Ta3H2 [C2/m] | r2SCAN | field gradient Vzz (H): -0.45 ×10²¹ V/m² | field gradient's asymmetry (H): 0.00 | quadrupole coupling size (H): 0.031 MHz | highest NQR line (H): 0.023 MHz
bradleyite (Na3MgCO7P) | r2SCAN | field gradient Vzz (Mg): 0.57 ×10²¹ V/m² | field gradient's asymmetry (Mg): 0.21 | quadrupole coupling size (Mg): 2.76 MHz | highest NQR line (Mg): 0.821 MHz | field gradient Vzz (C): 3.05 ×10²¹ V/m² | field gradient's asymmetry (C): 0.02
lithium magnesium tungsten oxide (Li3Mg2WO6) [C2/m, no. 12] | r2SCAN+U | field gradient Vzz (Mg): 0.42 ×10²¹ V/m² | field gradient's asymmetry (Mg): 0.89 | quadrupole coupling size (Mg): 2.01 MHz | highest NQR line (Mg): 0.542 MHz | field gradient Vzz (W): 7.42 ×10²¹ V/m² | field gradient's asymmetry (W): 0.41
C28H12F4N4O2S2 [P-1] | r2SCAN+rVV10 | field gradient Vzz (O): 17.0 ×10²¹ V/m² | field gradient's asymmetry (O): 0.65 | quadrupole coupling size (O): 10.5 MHz | highest NQR line (O): 2.94 MHz | field gradient Vzz (S): 18.7 ×10²¹ V/m² | field gradient's asymmetry (S): 0.94
potassium thallium tantalum selenide (KTl2TaSe4) [I-42m, no. 121] | r2SCAN+rVV10 | field gradient Vzz (Ta): 8.06 ×10²¹ V/m² | field gradient's asymmetry (Ta): 0.00 | quadrupole coupling size (Ta): 618 MHz | highest NQR line (Ta): 132 MHz | field gradient Vzz (Se): -5.41 ×10²¹ V/m² | field gradient's asymmetry (Se): 0.81
titanium tin selenide (TiSnSe4) [C2/m, no. 12] | r2SCAN+rVV10 | field gradient Vzz (Ti): -1.01 ×10²¹ V/m² | field gradient's asymmetry (Ti): 0.21 | quadrupole coupling size (Ti): 6.04 MHz | highest NQR line (Ti): 1.29 MHz | field gradient Vzz (Sn): 4.99 ×10²¹ V/m² | field gradient's asymmetry (Sn): 0.33
Fe3TeO8 [P2] | r2SCAN+U | field gradient Vzz (Te): -4.11 ×10²¹ V/m² | field gradient's asymmetry (Te): 0.28
sodium thallium bismuth iodide (Na2TlBiI6) [R3, no. 146] | r2SCAN+rVV10 | field gradient Vzz (Tl): 2.04 ×10²¹ V/m² | field gradient's asymmetry (Tl): 0.00 | field gradient Vzz (Bi): -0.028 ×10²¹ V/m² | field gradient's asymmetry (Bi): 0.00 | quadrupole coupling size (Bi): 0.285 MHz | highest NQR line (Bi): 0.047 MHz
strontium silver fluoride (SrAgF4) [C2/m, no. 12] | r2SCAN | field gradient Vzz (Ag): -10.8 ×10²¹ V/m² | field gradient's asymmetry (Ag): 0.46 | field gradient Vzz (Sr): 0.77 ×10²¹ V/m² | field gradient's asymmetry (Sr): 0.09 | quadrupole coupling size (Sr): 5.71 MHz | highest NQR line (Sr): 0.951 MHz
HfF4·3H2O [P21/c, no. 14] | r2SCAN+rVV10 | field gradient Vzz (Hf): 17.3 ×10²¹ V/m² | field gradient's asymmetry (Hf): 0.86 | quadrupole coupling size (Hf): 1411 MHz | highest NQR line (Hf): 278 MHz
bismuth zinc fluoride (BiZnF5) [C2/c, no. 15] | r2SCAN | field gradient Vzz (Bi): 18.3 ×10²¹ V/m² | field gradient's asymmetry (Bi): 0.49 | quadrupole coupling size (Bi): 186 MHz | highest NQR line (Bi): 30.4 MHz | field gradient Vzz (Zn): -7.06 ×10²¹ V/m² | field gradient's asymmetry (Zn): 0.20
intermetallic CaMg4Zn [Pmma, no. 51] | r2SCAN | field gradient Vzz (Ca): 1.52 ×10²¹ V/m² | field gradient's asymmetry (Ca): 0.52 | quadrupole coupling size (Ca): 1.50 MHz | highest NQR line (Ca): 0.313 MHz | field gradient Vzz (Zn): -1.11 ×10²¹ V/m² | field gradient's asymmetry (Zn): 0.78